First-principles data

Formula & Symmetry & Method & ΔE$_{f}$ [eV per atom] & measured \\
\hline
KLiBa2Ag2Po2Te4 & Pmmn & r2SCAN+rVV10 & -1.07 & - \\
Hf$_{3}$Te$_{2}$ & I4/mmm & r2SCAN+rVV10 & -0.71 & - \\
MoC2 & P63/mmc & r2SCAN+D4 & 0.80 & - \\
Bi$_{8}$Cd$_{4}$Mg$_{4}$Li$_{7}$Na & I$\bar{4}$m2 & r2SCAN+rVV10 & -0.41 & - \\
Pt$_{7}$ScCa$_{2}$P$_{3}$ & I$\bar{4}$m2 & DFT (r2SCAN) & -1.15 & - \\
beryllium monoxide & Fm$\bar{3}$m & hybrid DFT (HSE06) & -2.37 & BeO (α, P63mc): formation enthalpy = -598.73 kJ/mol (298 K) \\
Pd$_{3}$P$_{4}$S$_{2}$ & P2$_{1}$/c & r2SCAN+rVV10 & -0.49 & - \\
Be2SnSiP4 & I-4 & hybrid DFT (HSE06) & -0.36 & - \\
Sc2ZnB6 & Cmmm & DFT (r2SCAN) & -0.54 & - \\
Hf$_{2}$Sr$_{3}$O$_{7}$ & Cmc2$_{1}$ & DFT (r2SCAN) & -3.53 & - \\
BiAgNdLi$_{2}$ & P4/nmm & DFT (r2SCAN) & -0.57 & - \\
RbTaS2 & P63/mmc & DFT (r2SCAN) & -1.27 & - \\
GaSbTe & Pnma & rev-vdW-DF2 & -0.18 & - \\
BaAl$_{2}$C$_{4}$N$_{8}$ & P2$_{1}$2$_{1}$2 & DFT (r2SCAN) & -0.64 & - \\
KHg2NbMo2Te3Se3 & P31m & r2SCAN+rVV10 & -0.61 & - \\
InGeTaO6 & P312 & DFT (r2SCAN) & -2.28 & - \\
Li2PdAu & Fm-3m & DFT (r2SCAN) & -0.49 & - \\
SnY$_{2}$Ca & P4/mmm & DFT (PBEsol) & -0.41 & - \\
BaSr3Hf4Ge4O20 & P2 & DFT (r2SCAN) & -3.01 & - \\
Tc2Ru3C & P-6m2 & DFT (r2SCAN) & -0.01 & - \\
Ga$_{2}$HgGe$_{2}$Si$_{4}$Se$_{2}$ & P$\bar{3}$m1 & r2SCAN+rVV10 & -0.21 & - \\
Be$_{3}$Ni$_{2}$Si & R3m & DFT (r2SCAN) & -0.31 & - \\
YTiSbO6 & Pna21 & DFT (r2SCAN) & -2.88 & - \\
Tl$_{2}$Si$_{2}$O$_{7}$ & C2/m & DFT (r2SCAN) & -1.99 & - \\
NbKTe$_{2}$ & P31m & r2SCAN+rVV10 & -0.77 & - \\
Co$_{2}$BeO$_{4}$ & Pnma & r2SCAN+U+rVV10 & -1.73 & - \\
CmMnCo2Sn2 & P-3m1 & DFT (r2SCAN) & -0.26 & - \\
Al$_{2}$NiSc & P4/mmm & DFT (r2SCAN) & -0.55 & - \\
CoFeLi$_{2}$As$_{2}$ & P$\bar{4}$m2 & DFT (r2SCAN) & -0.47 & - \\
Hg$_{3}$S$_{2}$O$_{7}$ & P1 & rev-vdW-DF2 & -0.95 & - \\
Al$_{4}$GaAs$_{5}$ & Cmc2$_{1}$ & hybrid DFT (HSE06) & -0.57 & - \\
Nb$_{2}$SiTe$_{4}$ & P2$_{1}$/c & r2SCAN+rVV10 & -0.57 & - \\